Calculated properties

We ran rev-vdW-DF2 on solid Ir(C5Me5)(cod) (molecular crystal, sp. gr. P21/c, Z(primitive) = 4, assumed isotypic with the Co analogue) (remark: this method missed its lab check on differences between like compounds) and found that its ΔE_ZPE (gas minus crystal) is -2.4 kJ/mol.
When crystalline Os3(CO)10H2 (P-1 molecular crystal with 2 formula units in the primitive unit cell) is calculated with rev-vdW-DF2 (remark: this method missed its lab check on differences between like compounds), the ΔE_ZPE (gas minus crystal) is -4.1 kJ/mol.
We ran rev-vdW-DF2 on the sublimation Y2(OtBu)2(C5H5)4(s) → Y2(OtBu)2(C5H5)4(g) (molecular crystal, sp. gr. P21/c, Z(primitive) = 2, assumed isotypic with the Er analogue) (remark: this method missed its lab check on differences between like compounds) and found that its ΔE_ZPE (gas minus crystal) is -2.3 kJ/mol.